Calculated properties

crystal, system, method, remark, result
"a-InGaZnO₄ (low density, 5.24 g/cc)", "Ga atom (neighbours O at 1.84, 1.86 and 1.89 Å; H at 1.53 Å; nearest metal Zn at 2.85 Å; 1.53 Å from the defect) at an O vacancy with one H 3.9 Å away (charge -1; as H on metal; the missing O was bonded to 2 In and 1 Ga; the metals nearest to the vacant site are In at 1.6 Å, In at 2.0 Å, In at 2.9 Å, In at 3.5 Å and Ga at 3.5 Å)", r2SCAN ΔSCF, "not checked against measurements; a learned potential made the glass; metals trap two of the electrons, and in HSE06 such forms are almost never as stable as charge +1; without the cell's charged background, about 0.2 eV higher per unit of positive charge", core-level Ga 2p binding-energy shift (relative to its element's mean in the defect-free film) 0.30 eV
Al₂O₃/GaN(0001), Ga atom (bonded to 1 H at 1.66 Å and 3 N at 1.92 to 1.94 Å; bonded to the added H; 0.9 Å into the GaN from the interface at the Ga face (0001) of GaN) at an O vacancy with added 2 H (charge +2; 0.9 Å into the amorphous Al2O3 from the interface at the Ga face (0001) of GaN) in a stack, HSE06 ΔSCF, atoms' shifts narrowly missed their lab check; one small model of the interface; the glass has partly ordered, core-level Ga 2p binding-energy shift (relative to the same atom without the defect) 0.77 eV
Al₂O₃/In₀.₅Ga₀.₅As(001) with the substrate ending in a cation plane, Ga atom (bonded to 1 O at 1.83 Å and 2 As at 2.40 to 2.49 Å; 0.0 Å from the defect's centre; 0.8 Å into the In0.5Ga0.5As from the interface) at a Ga dangling bond (backed by two As and one O) (charge +1; 0.8 Å into the In0.5Ga0.5As from the interface) in a stack, r2SCAN ΔSCF on HSE06 geometries, atoms' shifts narrowly missed their lab check; one small model of the interface; the alloy is an ordered stand-in, core-level Ga 2p binding-energy shift (relative to the mean line inside the In0.5Ga0.5As without the defect) 1.05 eV
amorphous In-Ga oxide (In:Ga = 3:1), "Ga atom (with a share of the trapped electrons; neighbours O at 1.84, 1.85 and 2.01 Å; nearest metal In at 2.68 Å; 1.64 Å from the defect) at an O vacancy (charge 0; the missing O was bonded to 2 In and 1 Ga; nearest metals In at 1.6 Å, Ga at 1.6 Å, In at 2.3 Å, In at 3.2 Å and Ga at 3.5 Å)", r2SCAN ΔSCF, not checked against measurements; a learned potential made the glass, core-level Ga 2p binding-energy shift (relative to its element's mean in the defect-free film) -0.32 eV
amorphous In-Ga oxide (In:Ga = 2:1), "Ga atom (neighbours O at 1.80, 1.80, 1.86 and 1.88 Å; nearest metal In at 2.91 Å; 2.94 Å from the defect) at an O vacancy (charge +2; the missing O was bonded to 1 In and 2 Ga; nearest metals Ga at 2.6 Å, In at 2.7 Å, In at 2.9 Å, Ga at 2.9 Å and Ga at 3.5 Å)", LAK ΔSCF on r2SCAN geometries, "not checked against measurements; a learned potential made the glass; includes a lasting rearrangement of the glass; without the cell's charged background, about 0.2 eV higher per unit of positive charge", core-level Ga 2p binding-energy shift (relative to its element's mean in the defect-free film) -0.23 eV
amorphous In-Ga oxide (In:Ga = 1:2), "Ga atom (with a share of the trapped electrons; neighbours O at 1.82, 1.96 and 2.01 Å; nearest metal In at 2.64 Å; 1.63 Å from the defect) at an O vacancy (charge 0; the missing O was bonded to 2 In and 1 Ga; nearest metals Ga at 1.6 Å, In at 1.7 Å, In at 2.7 Å, In at 2.9 Å and Ga at 3.4 Å)", HSE06 ΔSCF on r2SCAN geometries, not checked against measurements; a learned potential made the glass, core-level Ga 2p binding-energy shift (relative to its element's mean in the defect-free film) -0.45 eV
"gallium zinc oxide (amorphous, 1 Ga per 1 Zn)", "Ga atom (with a share of the trapped electrons; neighbours O at 1.85, 1.85 and 1.94 Å; nearest metal Ga at 2.46 Å; 1.43 Å from the defect) at an O vacancy with one H 2.2 Å away (charge -1; as H on metal; the missing O was bonded to 2 Ga and 2 Zn; the metals nearest to the vacant site are Ga at 1.4 Å, Ga at 1.6 Å, Zn at 2.1 Å, Zn at 2.6 Å and Zn at 2.7 Å)", r2SCAN ΔSCF, "not checked against measurements; a learned potential made the glass; metals trap two of the electrons; without the cell's charged background, about 0.2 eV higher per unit of positive charge", core-level Ga 2p binding-energy shift (relative to its element's mean in the defect-free film) -0.47 eV
non-crystalline Ga₂O₃, "Ga atom (with a share of the trapped electrons; neighbours O at 1.87, 1.90 and 1.97 Å; nearest metal Ga at 2.49 Å; 1.63 Å from the defect) at an O vacancy (charge 0; the missing O was bonded to 2 Ga; nearest metals Ga at 1.4 Å, Ga at 1.6 Å, Ga at 2.7 Å, Ga at 3.6 Å and Ga at 3.6 Å)", LAK ΔSCF on r2SCAN geometries, not checked against measurements; a learned potential made the glass, core-level Ga 2p binding-energy shift (relative to its element's mean in the defect-free film) -0.33 eV